DFT results

Compound & Space group & System & Theory & Remark & Result \\
\hline
tetragonal Ga$_2$AlSb$_3$ & #119 & substitutional Mg impurity at the Al site (MgAl) & DD-RSH-CAM & - & E(0/−) - E$_{VBM}$ 0.02 eV; E$_{CBM}$ - E(0/−) 1.26 eV \\
monoclinic strontium gallate & #4 & O vacancy (VO), 2a position with (x, y, z) = (0.43, 0.17, 0.26) & r2SCAN with HSE06 band edges & further charges may be stable & E(2+/0) - E$_{VBM}$ 2.30 eV; E$_{CBM}$ - E(2+/0) 2.51 eV \\
cubic yttrium oxide & #206 & O vacancy (VO) & PBE0 & - & E(2+/+) - E$_{VBM}$ 3.42 eV; E(+/0) - E$_{VBM}$ 4.56 eV; E(0/−) - E$_{VBM}$ 5.78 eV \\
monoclinic Ba$_3$Bi$_2$(PO$_4$)$_4$ & #15 & substitutional K impurity at the Ba site (KBa), Wyckoff position 8f (0.22, 0.06, 0.77) & DD-RSH-CAM & further charges may be stable & E(0/−) - E$_{VBM}$ 2.13 eV; E$_{CBM}$ - E(0/−) 5.27 eV \\
orthorhombic HgCd$_2$Te$_3$ & #36 & substitutional In impurity at the Cd site (InCd) & HSE06 & - & E(+/0) - E$_{VBM}$ 1.06 eV; E$_{CBM}$ - E(+/0) 0.00 eV \\
monoclinic strontium molybdate & #14 & substitutional N impurity at the O site (NO), 4e site (0.34, 0.6, 0.01) & r2SCAN with HSE06 band edges & further charges may be stable & E(3+/2+) - E$_{VBM}$ 1.75 eV; E$_{CBM}$ - E(3+/2+) 4.00 eV; E(2+/+) - E$_{VBM}$ 1.84 eV; E$_{CBM}$ - E(2+/+) 3.90 eV; E(0/−) - E$_{VBM}$ 2.58 eV; E$_{CBM}$ - E(0/−) 3.16 eV \\
monoclinic Y$_2$Mo$_4$O$_{15}$ & #14 & substitutional C impurity at the O site (CO), 4e site (0.26, 0.64, 0.38) & HSE06 & further charges may be stable & E(+/0) - E$_{VBM}$ 3.31 eV; E$_{CBM}$ - E(+/0) 1.49 eV; E(0/2−) - E$_{VBM}$ 4.12 eV; E$_{CBM}$ - E(0/2−) 0.68 eV \\
monoclinic Cu$_2$CdGeSe$_3$S & #8 & substitutional N impurity at the S site (NS) & DD-RSH-CAM & - & E(0/−) - E$_{VBM}$ 0.85 eV; E$_{CBM}$ - E(0/−) 0.55 eV \\
CaCuSF & P4/nmm & Cu vacancy & DD-RSH-CAM & - & E(0/−) - E$_{VBM}$ 0.11 eV; E$_{CBM}$ - E(0/−) 3.71 eV \\
monoclinic NaPbB$_5$O$_9$ & #14 & antisite Na on the Pb sublattice (NaPb) & HSE06 & further charges may be stable & E(0/−) - E$_{VBM}$ 0.83 eV; E$_{CBM}$ - E(0/−) 5.12 eV \\
monoclinic Bi$_3$In$_5$S$_{12}$ & #12 & substitutional N impurity at the S site (NS), on the 4i (0.19, 0, 0.35) site & HSE06 & further charges may be stable & E(3+/−) - E$_{VBM}$ 0.85 eV; E$_{CBM}$ - E(3+/−) 1.24 eV \\
corundum-type indium oxide & #167 & substitutional S impurity at the O site (SO) & DD-RSH-CAM & further charges may be stable & E(4+/2+) - E$_{VBM}$ 1.95 eV; E$_{CBM}$ - E(4+/2+) 1.76 eV; E(2+/0) - E$_{VBM}$ 2.10 eV; E$_{CBM}$ - E(2+/0) 1.61 eV \\
InGaS3 & Cmc21 & Ga on In's site & HSE06 & - & E(2+/0) - E$_{VBM}$ 0.28 eV; E$_{CBM}$ - E(2+/0) 2.49 eV \\
Cd3SeS2 & Fdd2 & N on Se's site & r2SCAN+rVV10 with HSE06 band edges & further charges may be stable & E(0/−) - E$_{VBM}$ 0.46 eV; E$_{CBM}$ - E(0/−) 1.43 eV \\
orthorhombic SiSeS & #65 & substitutional Fe impurity at the Si site (FeSi) & r2SCAN+rVV10 with HSE06 band edges & further charges may be stable & E(+/0) - E$_{VBM}$ 0.09 eV; E$_{CBM}$ - E(+/0) 2.95 eV; E(0/−) - E$_{VBM}$ 1.06 eV; E$_{CBM}$ - E(0/−) 1.98 eV; E(−/2−) - E$_{VBM}$ 2.97 eV; E$_{CBM}$ - E(−/2−) 0.07 eV \\
rock salt strontium selenide & #225 & substitutional As impurity at the Se site (AsSe) & HSE06 & - & E(3+/+) - E$_{VBM}$ 0.12 eV; E$_{CBM}$ - E(3+/+) 2.95 eV; E(+/0) - E$_{VBM}$ 0.43 eV; E$_{CBM}$ - E(+/0) 2.64 eV; E(0/−) - E$_{VBM}$ 1.29 eV; E$_{CBM}$ - E(0/−) 1.78 eV \\
cubic double perovskite strontium aluminum niobate & - & Al vacancy (VAl) & r2SCAN with HSE06 band edges & further charges may be stable & E(+/3−) - E$_{VBM}$ 1.11 eV; E$_{CBM}$ - E(+/3−) 3.40 eV \\
Ca5MgTe6 & C2/m & interstitial H & r2SCAN+rVV10 with HSE06 band edges & - & E(+/−) - E$_{VBM}$ 1.07 eV; E$_{CBM}$ - E(+/−) 1.30 eV \\
hexagonal magnesium imide & #175 & substitutional Zn impurity at the Mg site (ZnMg), on the crystallographic 6k site with (x, y, z) = (0.13, 0.72, 0.5) & r2SCAN with HSE06 band edges & - & E(+/0) - E$_{VBM}$ 0.61 eV; E$_{CBM}$ - E(+/0) 2.90 eV \\
cubic Y$_3$ScO$_6$ & #206 & Sc vacancy (VSc) & r2SCAN with HSE06 band edges & - & E(+/0) - E$_{VBM}$ 1.00 eV; E$_{CBM}$ - E(+/0) 4.37 eV; E(2−/3−) - E$_{VBM}$ 1.73 eV; E$_{CBM}$ - E(2−/3−) 3.63 eV \\
BaSm2PtO5 & P4/mbm & La on Ba's site & DD-RSH-CAM & 4f levels left out & E(+/−) - E$_{VBM}$ 3.35 eV; E$_{CBM}$ - E(+/−) 1.50 eV \\
orthorhombic BaZn$_2$O$_3$ & #71 & O vacancy (VO), Wyckoff position 4j (0.5, 0, 0.21) & r2SCAN with HSE06 band edges & further charges may be stable & E(2+/0) - E$_{VBM}$ 2.41 eV; E$_{CBM}$ - E(2+/0) 0.74 eV \\
Ca4AsPO & I4mm & C on As's site & HSE06 & - & E(+/0) - E$_{VBM}$ 0.41 eV; E$_{CBM}$ - E(+/0) 1.62 eV; E(0/−) - E$_{VBM}$ 0.92 eV; E$_{CBM}$ - E(0/−) 1.11 eV \\
monoclinic BaBi$_2$O$_4$ & #12 & native Bi interstitial (Bi$_\text{i}$) & DD-RSH-CAM & - & E(3+/+) - E$_{VBM}$ 2.82 eV; E$_{CBM}$ - E(3+/+) 1.72 eV \\